DFT results

Pd3NiGe2 in Ibam | r2SCAN | hyperbolic window width: 0.00 eV | mean imaginary dielectric constant ε₂ due to interband transitions at wavelengths of 800 to 2500 nm: 38
Al8NiLi2 in P4/mmm | r2SCAN | hyperbolic window width: 0.00 eV | mean imaginary dielectric constant ε₂ due to interband transitions at wavelengths of 800 to 2500 nm: 57